Computed values

With PBEsol, we obtain for AlFe₅S₈ (space group F-43m) a density of 4.68 g/cm³, an energy above competing phases of 116 meV/atom and a states at Fermi level of 0.53 per eV per atom.
With r²SCAN, we obtain for Pd₂H₃ (space group Fdd2) a density of 8.67 g/cm³, an energy above competing phases of 78 meV/atom, a cohesive energy of 3.05 eV/atom and a states at Fermi level of 0.20 per eV per atom.
With r²SCAN, we obtain for LiSi₁₁B₆ (space group Cmce) a density of 2.30 g/cm³, an energy above competing phases of 59 meV/atom and a cohesive energy of 5.05 eV/atom.
With r2SCAN+rVV10, we obtain for MgGe4Se2 (space group R-3m) a density of 4.85 g/cm³, an energy above competing phases of 10 meV/atom and a cohesive energy of 3.84 eV/atom.
With r2SCAN+rVV10, we obtain for Sn₁₆Te₇O₄₀ (space group P1) a density of 6.47 g/cm³, an energy above competing phases of 34 meV/atom and a cohesive energy of 4.64 eV/atom.
With r²SCAN, we obtain for Mn₁₆Ge₃SbTe₈ (space group C2/m) a density of 5.25 g/cm³, an energy above competing phases of 44 meV/atom, a cohesive energy of 3.38 eV/atom and a states at Fermi level of 0.31 per eV per atom.
With r²SCAN, we obtain for KSi₂As₃ (space group C2/c) a density of 3.49 g/cm³, an energy above competing phases of -7 meV/atom and a cohesive energy of 3.49 eV/atom.
With r²SCAN, we obtain for TiNb3V7Mo (space group P3m1) a density of 7.09 g/cm³, an energy above competing phases of 6 meV/atom, a cohesive energy of 5.23 eV/atom and a states at Fermi level of 0.92 per eV per atom.
Calculations on Cs3Na2TlV2O8 (space group Pm) with r²SCAN yield a density of 4.81 g/cm³, an energy above competing phases of 3 meV/atom and a cohesive energy of 4.66 eV/atom.
With r2SCAN+rVV10, we obtain for Ga₂CdGeN₄ (space group Pmn2₁) a density of 6.51 g/cm³, an energy above competing phases of 19 meV/atom and a cohesive energy of 4.25 eV/atom.
Calculations on ordered Cd₀.₂₅Zn₀.₇₅Te (space group I-42m) with r²SCAN yield a density of 5.65 g/cm³, an energy above competing phases of 6 meV/atom and a cohesive energy of 2.38 eV/atom.
Calculations on ordered Ga₁.₅Al₁.₅O₄ (space group P-1) with r²SCAN yield a density of 4.13 g/cm³, an energy above competing phases of 38 meV/atom and a cohesive energy of 5.61 eV/atom.
Calculations on MgCd2GeTe2Se2 (space group P3m1) with r2SCAN+rVV10 yield a density of 5.28 g/cm³, an energy above competing phases of 39 meV/atom and a cohesive energy of 3.03 eV/atom.
With r2SCAN+U, we obtain for W₂V₂O₁₁ (space group Pnma) (no spin) a density of 4.86 g/cm³.
With r²SCAN, we obtain for InLiS₂ (space group I4₁/amd) a density of 4.06 g/cm³, an energy above competing phases of 79 meV/atom and a cohesive energy of 3.53 eV/atom. In experiments on InLiS2 (Pna21), the density is 3.44 g/cm³ (single crystal, annealed, rose-coloured).
With r²SCAN, we obtain for Fe₄AsTe₃ (space group P-43m) a density of 5.41 g/cm³ and a cohesive energy of 3.42 eV/atom.
With r²SCAN, we obtain for Cu₃Ba₄Si₂₀ clathrate a density of 3.91 g/cm³, an energy above competing phases of -4 meV/atom and a states at Fermi level of 0.36 per eV per atom.
With r²SCAN, we obtain for NbZrN₂ (space group I4₁/amd) a density of 7.74 g/cm³, a cohesive energy of 6.93 eV/atom and a states at Fermi level of 0.434 per eV per atom.
With r²SCAN, we obtain for IrRe₉ (space group Amm2) a density of 21.23 g/cm³, an energy above competing phases of 12 meV/atom, a cohesive energy of 7.58 eV/atom and a states at Fermi level of 0.73 per eV per atom.
With r²SCAN, we obtain for SnGaDy (space group Cmcm) a density of 8.12 g/cm³, an energy above competing phases of 158 meV/atom and a states at Fermi level of 0.51 per eV per atom.
With r²SCAN, we obtain for AlCd₂AgTe₄ (space group I-4) a density of 5.49 g/cm³, an energy above competing phases of 5 meV/atom and a cohesive energy of 2.71 eV/atom.
With r²SCAN, we obtain for ZnCuLi₄Si₂ (space group P-4m2) a density of 3.44 g/cm³, an energy above competing phases of 0 meV/atom, a cohesive energy of 2.93 eV/atom and a states at Fermi level of 0.19 per eV per atom.
Calculations on Ge₅Te₆Cl₈ (space group P-3) with r2SCAN+rVV10 yield a density of 3.88 g/cm³, an energy above competing phases of 86 meV/atom, a cohesive energy of 2.96 eV/atom and a states at Fermi level of 0.23 per eV per atom.
Calculations on Li₅CuP₂O₈ (space group P2₁/m) with r2SCAN+U yield a density of 2.98 g/cm³ and an energy above competing phases of 14 meV/atom.
Calculations on IrYO₅ (space group C2/c) with r²SCAN yield a density of 6.18 g/cm³, an energy above competing phases of 135 meV/atom, a cohesive energy of 5.32 eV/atom and a states at Fermi level of 0.43 per eV per atom.
Calculations on Bi₃AsTe₃ (space group P2₁/m) with r2SCAN+rVV10 yield a density of 7.70 g/cm³, an energy above competing phases of 73 meV/atom and a cohesive energy of 2.73 eV/atom.
With r2SCAN+rVV10, we obtain for Sc₄As₃Se (space group Pm-3m) a density of 4.97 g/cm³, an energy above competing phases of 8 meV/atom, a cohesive energy of 5.30 eV/atom and a states at Fermi level of 0.23 per eV per atom.
With r²SCAN, we obtain for Sc₄N₃ (space group C2/m) a density of 3.97 g/cm³, an energy above competing phases of 12 meV/atom, a cohesive energy of 6.23 eV/atom and a states at Fermi level of 0.31 per eV per atom.
Calculations on C14 Mg₂Sr with r²SCAN yield a density of 2.41 g/cm³, an energy above competing phases of -39 meV/atom, a cohesive energy of 1.85 eV/atom and a states at Fermi level of 0.67 per eV per atom.
With optB88-vdW, we obtain for Ga₄Si₂As₂TeSe₃ (space group P3m1) a density of 4.59 g/cm³ and an energy above competing phases of 39 meV/atom.
Calculations on NbTa₄Ti₃Gd₄Ca₃NaO₂₈ (space group P2/m) with r²SCAN yield a density of 6.58 g/cm³ and a cohesive energy of 6.92 eV/atom.
With r2SCAN+U, we obtain for Ra2U2O7 (space group Cmcm) a density of 8.51 g/cm³ and an energy above competing phases of 33 meV/atom.